Simulation summary

According to HSE06 on r2SCAN+rVV10 geometries, a free-standing (101) film of 6 cation layers cut from polar orthorhombic (Pca21) ZrO2 (polar axis c, with 3 H2O taken up on each face and 1 × (H⁺ taken off on the positive face and H⁺ added on the negative face) per 37 Å² cell) (remark: not checked against measurements; sensitive to the arrangement of H; the k-mesh can miss a band edge) has an electron affinity (from the bulk band edge, polarization's positive face) of 0.67 eV and an electron affinity (from the bulk band edge, polarization's negative face) of 0.95 eV.
According to r²SCAN, a Ga atom (bonded to 5 O; to 4 O without the defect; 3.81 Å from the defect) at interstitial H (charge -1; as H on metal; nearest metals Ga at 1.6 Å, Zn at 1.8 Å, Ga at 2.8 Å, Ga at 2.9 Å and Ga at 3.0 Å) in non-crystalline In–Ga–Zn oxide with [In]:[Ga]:[Zn] = 1:4:1 (remark: such values missed their lab check; a learned potential made the glass; usually not the lowest form at this charge) has a quadrupole coupling C_Q of ⁷¹Ga of -20.6 MHz and a field-gradient asymmetry η of 0.59.
At the rev-vdW-DF2 level, the band of the symmetric N-H stretch of weakly hydrogen-bonded NH2 bonded to Si (5 modes per cell) at the reacting site after the step N-H* + MoF6 → N-MoF5* + HF on β-Si₃N₄(0001) surface terminated with 6.0 NH₂ and 6.0 NH per nm² (1.5 nm² cell) (remark: not checked against measurements; other bonds also changed, which the equation doesn't show; the product may have lower forms) shows an infrared intensity (per cell, field normal to the surface) of 32 km/mol.
According to r²SCAN, an O atom (bonded to 2 Ga; to 3 Ga without the defect; 3.04 Å from the defect) at interstitial H (charge +1; as a hydroxyl; nearest metals Ga at 2.3 Å, Ga at 2.5 Å, Ga at 2.5 Å, Ga at 2.7 Å and Ga at 3.2 Å) in amorphous In-Ga mixed oxide with a molar In-to-Ga ratio of 1:5 (remark: such values missed their lab check; a learned potential made the glass) has a quadrupole coupling C_Q of ¹⁷O of -5.64 MHz and a field-gradient asymmetry η of 0.64.
According to HSE, a vanadium-for-Al substitution in α-alumina (R-3c) (net spin 0 μB at charge +2 and 1 μB at charge +1) has a mass-weighted displacement ΔQ between the charge states (+2/+1) of 1.24 amu^½ Å and a largest displacement of an atom between the charge states (+2/+1) of 0.12 Å.
According to r2SCAN+rVV10, a shorted capacitor of tetragonal (P4mm) PbZr0.5Ti0.5O3 (001) between Co-ended CoAl(001) electrodes (16 cation planes thick, ending in (Zr,Ti)O2 below and PbO above, ordered alloy, CsCl-type CoAl strained to fit the film, abrupt single-domain model, polarized toward the top interface, planes counted from the interface that the polarization points away from) (remark: not checked against measurements) has an out-of-plane polar cation-anion offset in cation plane 13 of 0.33 Å, an out-of-plane polar cation-anion offset in cation plane 14 of 0.41 Å, an out-of-plane polar cation-anion offset in cation plane 15 of 0.35 Å and an out-of-plane polar cation-anion offset in cation plane 16 of 0.26 Å.
At the LDA on r2SCAN+rVV10 geometries level, a substrate-free HfO₂ film with a thickness of 6 cation layers, cut parallel to the (100) plane of the polar Pca21 crystal (polar axis c, 1×2 cell, bare, doped with 1 Al for Hf and 1 F for O per 51 Å² cell, dopants in the middle layers) (remark: not checked against measurements; the doped film is only metastable; includes a rearrangement of a face) shows a solution energy (taking up corundum and HF and giving off monoclinic HfO2 and H2O) of -0.158 eV per Al and a magnitude of the change on doping in the vacuum-level step of 0.15 eV.
According to r²SCAN, the point defect C(Al) in rhombohedral aluminum fluoride has a distance from the C atom to its nearest neighbour, F (charge -4) of 1.58 Å and a displacement of the C atom from the lattice site (charge -4) of 1.85 Å.
At the r2SCAN on r2SCAN+rVV10 geometries level, a C atom (bonded to 3 H and Si; C-Si 1.87 Å) of intact adsorbed SiMe2Cl2 on HfO₂(-111) (monoclinic, hydroxylated, 2.3 terminal OH nm⁻² + 2.3 bridging OH nm⁻²) (coverage 0.76 per nm²) (remark: partly dissociated, with a bond stretched by over 18%; at best metastable, as a reacted form is lower) shows a Bader charge of C (ground state) of -0.71 e, a Bader charge of C (with the core hole, counting its charge) of -1.42 e and an adsorbate's gain of Bader electrons with the core hole (which overstates the charge transfer) of 0.13.
According to r2SCAN on r2SCAN+rVV10 geometries, a C atom (in C7H11NZr; bonded to 3 H and N; one of 2 alike) of the adsorbed product of the step O-H* + O-Zr(C5H5)(NMe2)2* → (O)2Zr(C5H5)(NMe2)* + HNMe2 (earlier: ZrCp(NMe2)3 binds at O-H and loses NMe2 as HNMe2) on amorphous InGaZnO4 with 6.9 OH per nm² (coverage 0.86 per nm²) (remark: one small patch, and a learned potential made the glass; the surface is metastable, as it has a lower form; the product may have lower forms) has a Bader charge of C (ground state) of 0.29 e, a Bader charge of C (with the core hole, counting its charge) of -0.77 e, an adsorbate's gain of Bader electrons with the core hole (which overstates the charge transfer) of 0.14 and a range of the initial-state C 1s shifts over the like atoms (highest less lowest) of 0.08 eV.
At the HSE level, the C(Si)-Mg(Si) associate in α-quartz silica (in its lowest form at each charge) (remark: energies and stresses disagree on it; not checked against measurements) shows a pressure coefficient of the transition level's height above the valence band (-1/-2) of -147 meV/GPa and a pressure coefficient of the transition level's depth below the conduction band (-1/-2) of 252 meV/GPa.
At the r²SCAN level, interstitial Ge near the interface of HfO2/SiO2 on Si0.75Ge0.25(001) strained to Si (0.3 Å into the Si0.75Ge0.25 from interface 4, the lower (001) face of Si0.75Ge0.25 against SiO2, bonded to 3 Ge + 2 Si at charge +2, bonded to 1 Ge + 1 H + 1 Si at charge -1) (remark: one site in one model; one charge is only metastable; the defect moves or rebonds away from this site; the same calculation in HSE06 missed its lab check) shows a transition level above valence band of Si0.75Ge0.25 (+2/0) of -0.46 eV, a transition level above valence band of Si0.75Ge0.25 (+1/0) of -0.70 eV and a transition level above valence band of Si0.75Ge0.25 (0/-1) of 1.11 eV.
According to rev-vdW-DF2, the reaction Co(CH2CHCH2)(CO)3* → Co(CH2CHCH)(CO)3* + H* on Co/Si-terminated CoSi(100) precovered with 20.5 Co per nm² (1.56 nm² cell) (remark: DFT didn't follow the whole path) has a C-H distance in the transition state (breaking bond) of 1.73 Å, a magnitude of the transition state's imaginary frequency (rigid slab) of 777 cm-1, a net Bader charge on the adsorbate in the transition state of -1.71 e and a zero-point correction to the forward barrier of -0.14 eV.
According to r2SCAN + T-matrix and Boltzmann transport, the point defect Ruᵢ in aluminum nitride (charge +2, no free-carrier scattering, 1e20 defects/cm³) (remark: this method missed its lab check on dopants that give free carriers; the defect's scattering is probably a little low) has a mean phonon-defect scattering rate (2 THz) of 2.2 ns⁻¹, a mean phonon-defect scattering rate (3 THz) of 14 ns⁻¹, a mean phonon-defect scattering rate (4 THz) of 56 ns⁻¹, a mean phonon-defect scattering rate (6 THz) of 240 ns⁻¹, a mean phonon-defect scattering rate (8 THz) of 150 ns⁻¹ and a mean phonon-defect scattering rate (12 THz) of 200 ns⁻¹.
At the harmonic transition-state theory on rev-vdW-DF2 level, the reaction Ir(cod)(Cp)* → Ir(cod)* + (Cp)* on Ir(111) precovered with 1.2 (Cp) per nm² (1.61 nm² cell, cod: 1,5-cyclooctadiene) (remark: this method missed its lab check on clean surfaces' barriers; DFT didn't follow the whole path; may be too fast, as any rise to the separated fragments isn't counted) shows a log10 of the forward rate constant in s⁻¹ (200 °C) of 1.1, a log10 of the forward rate constant in s⁻¹ (300 °C) of 3.1 and a log10 of the forward rate constant in s⁻¹ (400 °C) of 4.5.
At the harmonic transition-state theory on rev-vdW-DF2 level, *MoOCl₄ + *SiI₃ → *MoOCl₃ + *SiClI₃ on Si-terminated Mo₅Si₃(110) (remark: this method missed its lab check on barriers; a much lower path may exist; the path's real top is probably higher; only an estimate, as no saddle converged) shows a log10 of the forward rate constant in s⁻¹ (200 °C, per site at unit coverages) of -15.8, a log10 of the forward rate constant in s⁻¹ (300 °C, per site at unit coverages) of -10.6 and a log10 of the forward rate constant in s⁻¹ (400 °C, per site at unit coverages) of -6.9.
At the optB88-vdW//rev-vdW-DF2 level, CH₃CCH₂(ads) → CH₂CCH₂(ads) + H(ads) on Al/Cu-terminated η2-CuAl(001) in the b < c < a axis setting (remark: the same calculation in rev-vdW-DF2 missed its lab check) shows an activation barrier from the adsorbed reactant of 0.75 eV.
At the r2SCAN+rVV10 on rev-vdW-DF2 geometries level, an ordered monolayer of the alkyne C20H38 (Si-H* + R-C≡CH → Si-CH=CHR*, R = octadecyl) on (110)-oriented silicon passivated with one hydrogen atom on each topmost atom (3.19 molecules per nm², 2 per cell) (remark: this kind of calculation missed its lab check; such changes were mostly too negative) shows a change in work function on coating (the step in the vacuum level, with no band bending) of -0.78 eV.
According to HISS, the Se(As)-V(As) associate in gallium arsenide (net spin 1 μB at charge +1 and 0 μB at charge 0) (remark: one charge is never the lowest (negative U); from an extrapolated curve; such values missed their lab check) has a relaxation energy (charge +1, from the geometry of charge 0) of 0.65 eV.
According to PBEsol + harmonic transition-state theory on rescaled r2SCAN geometries and vibrations, B hopping between interstitial positions in hexagonal vanadium disilicide (P6₂22) (in the fastest direction, along [001]) (remark: not checked against measurements; most of the impurity would be trapped at vacancies, so a measured diffusivity would be lower; reaching this path from the most stable site may cost more) has a log10 of the diffusivity in m²/s (100 °C) of -36.7, a log10 of the diffusivity in m²/s (400 °C) of -22.9, a log10 of the diffusivity in m²/s (800 °C) of -16.5, an activation energy of diffusion (Arrhenius slope at 400 °C) of 2.30 eV and a log10 of the diffusion prefactor D0 in m²/s (400 °C) of -5.7.
At the binary-encounter-Bethe (BEB) theory on Hartree-Fock orbitals with an ωB97M-V threshold level, gaseous TiCl3 (name: titanium trichloride) (remark: not checked against measurements) shows a total electron-impact ionization cross section at 10 eV of 0.0257 Å², a total electron-impact ionization cross section at 12 eV of 0.125 Å², a total electron-impact ionization cross section at 15 eV of 1.19 Å² and a total electron-impact ionization cross section at 20 eV of 4.32 Å².
According to DD-PBE0 on HSE06 geometries, Sn on Ga's site next to interstitial F in wurtzite GaN (P63mc) (charge +1, spin 1/2, about C1 symmetry, nucleus: Ga with 4 N at 1.92 to 1.97 Å, 1.94 Å from the atom with the most spin) has a quadrupole coupling eQVzz/h of ⁶⁹Ga of -16.1 MHz and a net spin on the atom (in its Voronoi cell) of -0.006 electrons.
At the r²SCAN level, a free-standing 1.24 nm diameter [0001] nanowire of Pd2Si (P-62m) (30 atoms per repeat, as Pd20Si10) shows a mean change in bond length on relaxing from the ideal cut of -1.1 % and a largest distance between nuclei across the wire of 11.2 Å.
At the r²SCAN level, an O atom (bonded to 3 Ga; 3.74 Å from the defect) at an O vacancy holding two H (charge 0; as two H on metals; the missing O was bonded to 3 Ga; nearest metals Ga at 1.7 Å, Ga at 1.9 Å, Ga at 2.3 Å, Ga at 3.3 Å and Ga at 3.4 Å) in amorphous Ga-Zn mixed oxide with a molar Ga-to-Zn ratio of 5:1 (remark: such values missed their lab check; a learned potential made the glass) shows a quadrupole coupling C_Q of ¹⁷O of 3.43 MHz and a field-gradient asymmetry η of 0.77.
According to HSE, an N atom (bonded to 3 Si at 1.72 to 1.75 Å; 0.0 Å from the defect's centre; 0.2 Å into the Si0.75Ge0.25 from the interface) at an N dangling bond (backed by two Si) (charge 0; spin moment 1 μB; 0.2 Å into the Si0.75Ge0.25 from the interface) in a stack of nitrided SiO₂ on Si₀.₇₅Ge₀.₂₅(110) strained in-plane to match Si (remark: one small model of the interface; the defect has rebonded away from its first site) has an intrinsic-atomic-orbital (IAO) charge of N (ground state) of -1.07 e.
At the HSE06 on r2SCAN geometries level, an In atom (with a share of the trapped electrons; neighbours O at 2.16, 2.19, 2.26 and 2.38 Å; nearest metal In at 3.12 Å; 3.23 Å from the defect) at interstitial H (charge -1; as a hydroxyl; nearest metals Ga at 2.5 Å, In at 2.6 Å, Zn at 2.6 Å, Zn at 3.0 Å and In at 3.1 Å) in non-crystalline In–Ga–Zn oxide with [In]:[Ga]:[Zn] = 3:2:1 (remark: such values missed their lab check, which had only other elements; a learned potential made the glass; it may ionize in a larger cell; metals trap two of the electrons, and in HSE06 such forms are almost never as stable as charge +1; includes a lasting rearrangement of the glass) shows a quadrupole coupling C_Q of ¹¹⁵In of 234 MHz and a field-gradient asymmetry η of 0.62.
At the r2SCAN on HSE06 geometries level, the Al(Hf)-La(Zr) associate in HZO (Pc) (polar orthorhombic phase, Hf and Zr in alternate (001) planes, charge -1, spin 1/2, about C1 symmetry) (remark: this charge is never the stable one) shows a net spin on all the Al atoms of -0.01 electrons, a net spin on all the Hf atoms of 0.00 electrons, a net spin on all the La atoms of 0.01 electrons, a net spin on all the O atoms of 1.02 electrons and a net spin on all the Zr atoms of -0.02 electrons.
At the transition-state theory on rev-vdW-DF2//r2SCAN+rVV10 level, the etch step (*NH)(*O)SiF2 + HF(g) + NH3(g) → (*NH)SiF3 + *OH + NH3(g) (HF breaking the Si-O back bond, with NH3 as the proton's relay; once the site has reacted with 1 HF) on amorphous Si2N2O with 1.7 NH2, 3.4 OH and 3.4 NH per nm² (at the Si that starts bonded to F at 1.58, F at 1.60, O at 1.62 and N at 1.68 Å, whose 1.62 Å bond breaks, 1.18 nm² cell) (remark: r2SCAN+rVV10 missed its lab check on barriers; a higher saddle may lie on the way; a proton is already shared or passed in the adsorbed state; its edge-sharing tetrahedra may be unusually reactive; one patch of a glass that a learned potential made; one site of one small amorphous model; the surface is metastable, as it has a lower form) shows a log10 of the rate constant of crossing the barrier in s⁻¹ (from the adsorbed state, 25 °C) of -18.2, a log10 of the rate constant of crossing the barrier in s⁻¹ (from the adsorbed state, 250 °C) of -5.6 and a log10 of the rate constant of crossing the barrier in s⁻¹ (from the adsorbed state, 600 °C) of 1.1.
According to r2SCAN with a full core hole, an O atom (neighbours Ga at 1.86 Å (which has 4 O), Ga at 1.88 Å (4 O), Zn at 1.90 Å (4 O)) in amorphous In-Ga-Zn oxide (In:Ga:Zn = 1:3:6) (defect-free, quenched sample 5, 1 eV broadening, energy scale calibrated to ZnO's measured peak) (remark: not checked against measurements; a learned potential made the glass) has a peak cross-section of the O K-edge absorption (1st of 2 peaks) of 1.21 Mb and a peak cross-section of the O K-edge absorption (2nd of 2 peaks) of 0.39 Mb.
According to r2SCAN+rVV10, initially unpassivated ruthenium (10-10) surface with fluorine adsorbed to an areal density of 4.4 atoms/nm² (0.92 nm² cell) (remark: its electronic state is in doubt; r2SCAN+rVV10's magnetism here may be an artefact) has a number of broken back bonds in the cell of 0.
At the r2SCAN ΔSCF on HSE06 geometries level, an O atom (bonded to 3 Al at 1.77 to 1.83 Å; 3.6 Å from the defect's centre; 1.0 Å into the amorphous Al2O3 from the interface) at interstitial H (charge -1; 1.1 Å into the amorphous Al2O3 from the interface) in a stack of Al₂O₃ (amorphous) on Ga₂O₃(-201) (β phase) (remark: atoms' shifts narrowly missed their lab check; one small model of the interface; the glass has partly ordered) shows a core-level O 1s binding-energy shift (relative to the same atom without the defect) of -0.23 eV.
At the r2SCAN + Kubo-Greenwood on PBEsol geometries level, random substitution of cobalt by platinum in cubic cobalt disilicide (Fm-3m) (2.9 per 100 lattice sites, or 9% of the Co sites, atoms at rest, averaged over directions) (remark: the extrapolation to zero broadening is over 20% unsure) shows a residual resistivity of 5.3 μΩ cm and a residual resistivity per defect concentration of 1.8 μΩ cm per % of sites.